Calculated properties

When As on Si's site next to interstitial O in 4H-SiC (P63mc) (4H polytype, charge 0, spin 1/2, on the quasi-cubic site of Si, about C1 symmetry, nucleus: C with 4 Si at 1.89 Å, 3.51 Å from the atom with the most spin) is calculated with DD-PBE0 on HSE06 geometries (remark: this charge is never the stable one; probably depends on the cell's size), the isotropic ¹³C hyperfine coupling a is 33.8 MHz, the axial ¹³C hyperfine coupling b (A∥ = a + 2b) is -0.05 MHz and the net spin on the atom (in its Voronoi cell) is 0.006 electrons.

We ran HSE06 on interstitial C next to interstitial C in C (Fd-3m) (charge +1, spin 1/2, about C2h symmetry, nucleus: C with 4 C at 1.41 to 1.56 Å, 3.25 Å from the atom with the most spin, mean of 2 alike) and found that its isotropic ¹³C hyperfine coupling a is 15.1 MHz, its axial ¹³C hyperfine coupling b (A∥ = a + 2b) is 2.82 MHz, its net spin on the atom (in its Voronoi cell) is 0.018 electrons, its net s spin on the atom (in its PAW sphere) is 0.002 electrons and its net p spin on the atom (in its PAW sphere) is 0.013 electrons.

When C on O's site next to N on O's site in α-Al2O3 (R-3c) (charge +1, spin 1, about C1 symmetry, nucleus: C with 1 N at 1.37 Å and 3 Al at 2.02 to 2.14 Å, part of the defect and with the most spin) is calculated with PBEsol on HSE06 geometries (remark: the ground state is unsure), the isotropic ¹³C hyperfine coupling a is 22.0 MHz, the axial ¹³C hyperfine coupling b (A∥ = a + 2b) is -25.1 MHz and the net spin on the atom (in its Voronoi cell) is 0.969 electrons.